First-principles data

Calculations on the reaction OH* + EtOH → OEt* + H2O (surface group's replacement) on α-cristobalite SiO2(101) with a single-silanol surface concentration of 4.9 × 10¹⁴ cm⁻² (1.63 nm² cell) with r2SCAN+rVV10 yield a ZPE correction to the activation energy relative to the adsorbed state of -0.09 eV, a zero-point energy correction to the transition-state energy relative to the separated reactants of -0.02 eV, a ΔZPE of adsorption prior to reaction of 0.07 eV and a ΔE_ZPE of reaction, separated products minus separated reactants of -0.05 eV.

Calculations on water-induced Ta–O bond scission in aqueous TaO(OH)2-OTaO(OH)2 (a molecular model of Ta2O5) (6 further explicit waters, in pure water, hydrolysis) with ωB97M-V/SMD//B3LYP-D4 (remark: this method missed its lab check; includes the metal's uptake of water; the metal may hold too few waters; forms with a further bridge, which can be much lower, were left out) yield an electronic energy of the reactant complex relative to the isolated reactants of -177.1 kJ mol⁻¹, a transition-state electronic energy for Ta–O bond cleavage relative to separated reactants of -108.5 kJ mol⁻¹ and an electronic energy ΔE of the product complex referenced to the free reactants of -144.6 kJ mol⁻¹.

With r2SCAN, we obtain for S diffusion along the Σ13 (320)[001] symmetric tilt grain boundary in fcc Cu (remark: this method missed its lab check) a segregation energy, E_seg, with respect to the most stable bulk site in Cu (negative for attraction) of -0.88 eV.

With r2SCAN ΔSCF on r2SCAN+rVV10 geometries, we obtain for a C atom (in C6H18N3Sn; bonded to 3 H and N; one of 6 alike) of the adsorbed product of the step Si-H* + Sn(NMe2)4 → Si-Sn(NMe2)3* + HNMe2 on Si0.5Ge0.5(100)(2×1) surface with one hydrogen atom bonded to each end of every dimer (coverage 0.82 per nm²) (remark: not checked against measurements; one random arrangement of the alloy; the product may have lower forms) a ΔBE(C 1s) relative to C bound to 3 H and N in TDMASn vapor of -1.13 eV, an initial-state C 1s CLS (ref.: C bonded to 3 H and N in gas-phase Sn(NMe2)4) of 0.03 eV and a final-state contribution to the C 1s core-level shift vs. C bonded to 3 H and N in gas-phase Sn(NMe2)4 of -1.16 eV.

Calculations on interstitial H near the interface of GeO2 on Ge(001) (7.7 Å into the Ge from interface 2, bonded to 2 Ge at charge +1, bonded to 1 Ge at charge -1) with HISS (remark: one site in one model; shallow levels aren't counted; its depth differs with its charge) yield a stable charge state at the Ge VBM of 1 e and an equilibrium defect charge for the Fermi level at E_C of Ge of -1 e.

Calculations on an O atom (neighbours Ga at 1.81 Å (which has 4 O), Ga at 1.93 Å (5 O), Zn at 1.97 Å (4 O); 2.85 Å from the defect) at an O vacancy (charge +2; the missing O was bonded to 2 Ga and 1 Zn; nearest metals Ga at 1.6 Å, Ga at 2.4 Å, Zn at 2.8 Å, Ga at 3.4 Å and Ga at 3.6 Å) in a-Ga-Zn-O (cation ratio Ga:Zn = 5:1) (1 eV broadening, energy scale calibrated to ZnO's measured peak) with r2SCAN with a full core hole (remark: such values missed their lab check; a learned potential made the glass) yield an O K-edge onset energy (σ = 0.25 Mb) of 532.56 eV, an O K-edge XAS intensity-weighted average energy (IWAE, 528–548 eV) of 538.44 eV, an oxygen K-edge absorption peak energy (1st of 3 peaks) of 534.6 eV, an O K-edge photoabsorption peak location (no. 2 of 3) of 539.6 eV and a position of the 3rd of 3 oxygen K-edge X-ray absorption peaks of 541.3 eV.

With PBEsol ΔSCF on r2SCAN+rVV10 geometries, we obtain for a Si atom (in SiH2; bonded to 2 H, and to F and Si of the surface) of reacted Si2H6 (split into H4Si (with no bond to the surface) and FH2Si (with F from the slab, on Si)) on Si(100)-(2×1):F with F–Si–Si–F dimers (coverage 0.85 per nm²) (remark: not checked against measurements; other products may be lower) a Si 2p3/2 CLS vs. the Si site with 3 H and one Si as bonded neighbors in gas-phase Si2H6 of 0.42 eV.

Calculations on Au in an interstitial position (Au_{i}) in zinc monoselenide (ZnSe) with HSE06 (remark: a lower state may be missing; a further charge may be stable; this method missed its lab check) yield a maximum stable charge state of 1 e and a lowest stable charge state of 0.00 e.

Calculations on a Ga atom (bonded to 4 O; 3.13 Å from the defect) at interstitial H (charge +1; as a hydroxyl; nearest metals Ga at 2.4 Å, Ga at 2.4 Å, Ga at 2.7 Å, In at 3.1 Å and Ga at 3.1 Å) in amorphous In-Ga-Zn oxide (In:Ga:Zn = 1:4:1) with r2SCAN (remark: such values missed their lab check; a learned potential made the glass; the sign means little, as η is near 1) yield a ⁷¹Ga QCC (C_Q) of -12.1 MHz and an asymmetry parameter of the nuclear quadrupole interaction of 0.90.

Calculations on Mo in an interstitial position (Mo_{i}) in gallium mononitride (GaN) (charge +3, spin 3/2, about Cs symmetry, nucleus: Ga with 4 N at 1.81 to 2.07 Å and 1 Mo at 2.44 Å, 2.44 Å from the atom with the most spin, mean of 2 alike) with r2SCAN on HSE06 geometries yield a ⁶⁹Ga quadrupole coupling constant of -63.8 MHz and a net spin within the atom's Voronoi cell of 0.028 electrons.

Calculations on gaseous Cu(PMe3) (name: (trimethylphosphine)copper) with G0W0@ωB97X-D3(BJ)//ωB97X-D3(BJ) (remark: not checked against measurements) yield a BE of occupied level 7 (levels counted from the highest, degeneracies grouped) of 11.0 eV, a BE of occupied level 8 (levels counted from the highest, degeneracies grouped) of 12.5 eV, a BE of occupied level 9 (levels counted from the highest, degeneracies grouped) of 14.3 eV, a BE of occupied level 10 (levels counted from the highest, degeneracies grouped) of 14.8 eV, a BE of occupied level 11 (levels counted from the highest, degeneracies grouped) of 15.5 eV and a BE of occupied level 12 (levels counted from the highest, degeneracies grouped) of 15.9 eV.

With collision-limit rate theory on r2SCAN-D4//ωB97X-D3(BJ), we obtain for the gas-phase conversion of Al(CH3O)Cl2 to Al(CH3O)2Cl via protonolysis by CH3OH with release of HCl (remark: the same calculation in ωB97M-V missed its lab check on rates; no saddle was found, and the real rate may be far lower; the pair may be trapped as a complex) a common logarithm of an upper bound on the second-order rate coefficient in cm³ molecule⁻¹ s⁻¹ at 100 °C in the infinite-pressure limit of -13.5, a common logarithm of an upper bound on the second-order rate coefficient in cm³ molecule⁻¹ s⁻¹ at 200 °C in the infinite-pressure limit of -12.9, a common logarithm of an upper bound on the second-order rate coefficient in cm³ molecule⁻¹ s⁻¹ at 300 °C in the infinite-pressure limit of -12.5 and a common logarithm of an upper bound on the second-order rate coefficient in cm³ molecule⁻¹ s⁻¹ at 400 °C in the infinite-pressure limit of -12.2.

With r2SCAN molecular dynamics, we obtain for the recoil ejection of F from the surface of AlN(0001), with NH2 on three in four of the top Al atoms and NH3 on the rest, then modified (NH2 replaced by F: 1.0 per nm²) (kick along the outward normal to the F atom, which has 1 F-Al bond to the surface and lies 0.80 Å below the highest atom, 1.00 nm² cell at 0 K, one trajectory after a recoil of 9.106 eV) a magnetization integrated over the atomic spheres of the F at 5.73 fs of 0.00 μ_B, a magnetization integrated over the atomic spheres of the F at 11.92 fs of 0.00 μ_B, a magnetization integrated over the atomic spheres of the F at 17.45 fs of 0.00 μ_B, a magnetization integrated over the atomic spheres of the F at 24.54 fs of 0.00 μ_B, a magnetization integrated over the atomic spheres of the F at 30.85 fs of 0.00 μ_B and a magnetization integrated over the atomic spheres of the F at 38.91 fs of 0.00 μ_B.

Calculations on O-site C (C_{O}) in hafnium zirconate (HfZrO4) (Pc) (on the O site with 2 Hf + 2 Zr neighbours at a mean 2.19 Å, net spin 0 μB at charge +2 and 1 μB at charge +1, in a metastable form at charge +2) with HISS (remark: one charge is never the lowest (negative U); such barriers missed their lab check, and real ones can be far lower) yield a height of the crossing point above the initial-state minimum in the configuration coordinate diagram, electron capture at q = +2 of 0.58 eV and a Marcus barrier for electron capture in charge state +2 of 0.50 eV.

Calculations on atomic B adsorbed on Rh(211) precovered with 11.2 B per nm² (1.78 nm² cell) with rev-vdW-DF2 (remark: this method missed its lab check on clean surfaces; the clean surface's cell may differ in width) yield a weakening of adsorption relative to the clean surface (positive if weaker) of 0.85 eV.

Calculations on a Cl atom (bonded to 4 Ta of the surface; one of 2 alike) of the adsorbed product of the step TiCl3* → TiCl2* + Cl* (earlier: TiCl4 dissociates at its bond to Cl) on Ta(110) (clean surface) (coverage 0.81 per nm²) with r2SCAN ΔSCF on r2SCAN+rVV10 geometries (remark: its lab check passed, but had no case like this; may be in another magnetic state; the product may have lower forms) yield a Cl 2p3/2 BE (vs. E_F, one-point calibration to experiment) of 199.90 eV.

With r2SCAN, we obtain for B_{i} migration in cubic zirconium(IV) carbide (ZrC) (Fm-3m) (at the highest saddle for diffusion in three dimensions, B next to 2 C) a partial charge on boron from Bader analysis of 1.18 e and a V_Bader(B) of 4.2 Å3.

With r2SCAN+rVV10//rev-vdW-DF2, we obtain for the reaction Ir(EtCp)(chd)* → Ir(EtCp)* + chd* on Ir(111) precovered with 7.4 O per nm² (1.61 nm² cell, chd: 1,3-cyclohexadiene) (remark: the same calculation in rev-vdW-DF2 missed its lab check on clean surfaces' barriers; includes a transfer of charge that depends on the cell, and is probably overstated; an adsorbed state may be short-lived; DFT didn't follow the whole path) a barrier height from the adsorbed reactant to the transition state of 1.16 eV.

Calculations on an O atom (neighbours Zn at 2.02 Å (which has 4 O), In at 2.14 Å (6 O), In at 2.18 Å (6 O)) in a-In-Zn-O (cation ratio In:Zn = 1:2) (defect-free, quenched sample 5, 1 eV broadening, energy scale calibrated to ZnO's measured peak) with LAK with a full core hole on r2SCAN geometries (remark: such values missed their lab check; a learned potential made the glass) yield an O K-edge onset energy (σ = 0.25 Mb) of 530.97 eV, an O K-edge XAS intensity-weighted average energy (IWAE, 528–548 eV) of 538.18 eV, an oxygen K-edge absorption peak energy (1st of 4 peaks) of 532.8 eV, an O K-edge photoabsorption peak location (no. 2 of 4) of 538.5 eV, a position of the 3rd of 4 oxygen K-edge X-ray absorption peaks of 541.9 eV and an oxygen K-edge absorption peak energy (4th of 4 peaks) of 546.7 eV.

Calculations on layered hexagonal (held flat) AlN with Zn on 8.33% of the cation sites and Ge on 8.33% of the cation sites (stress-free, one quasi-random Al40Zn4Ge4N48 cell) with LDA (remark: not checked against measurements) yield an energy relative to the wurtzite phase of 235.8 meV per formula unit.

With r2SCAN, we obtain for interstitial Mo in a-SiCN:H with 21 at.% H (charge +1, mean over cells) (remark: the glass is a bond-switching model; an electronic state is unsure; charge or spin leaves the guest in some cells) a Bader charge of molybdenum (Mo) at the saddle point of the diffusion hop of 0.96 e, a net spin moment at the migration saddle point of 3 μ_B, a d_min(Mo–X), X = any atom, migration saddle point of 1.77 Å and a distortion energy of the amorphous matrix at the saddle point for migration of 1.99 eV.

Calculations on GaAlAs2 in the P-4m2 structure with 6.25% substitution of Ga by C (6.8×10²⁰ cm⁻³) (ordered alloy, periodic array of neutral dopants, at the undoped r2SCAN lattice, no spin-orbit coupling) with LAK on r2SCAN geometries (remark: not checked against measurements) yield a theoretical VBM-referenced mean energy of the in-gap impurity band (IB) for minority spin of 1.49 eV, a theoretical E_bottom(in-gap impurity band, minority spin) − E_VBM of 0.98 eV, a theoretical in-gap IB maximum, E_max − E_v (minority spin) of 1.64 eV, an in-gap impurity band (IB) occupancy for minority spin of 11 %, a projection of the spin-down (minority) in-gap impurity band onto the C atom of 20 % and a total projected weight on C's neighbors of the in-gap impurity states in the minority spin channel of 34 %.

Calculations on a SnSe2-supported ZrSSe layer (Se-Zr-S bottom to top) in the registry halfway between AbC AbC and AbC BcA (sites lettered from the bottom, anions in capitals, strained to a common lattice) with HSE06-D3(BJ) on r2SCAN+rVV10 geometries (remark: not checked against measurements; sensitive to the layer spacing, which this method didn't relax) yield an E − E(AbC AbC) of 36.18 meV per unit cell.

Calculations on sodium- and gallium-codoped wurtzite ZnO, with 4.17% and 4.17% of cation sites occupied, respectively (stress-free, one quasi-random Zn44Na2Ga2O48 cell, lowest unconstrained path found for polarization reversal in 48 formula units) with HSE06 on r2SCAN+rVV10 geometries yield a theoretical band gap (at the transition state) of 2.53 eV.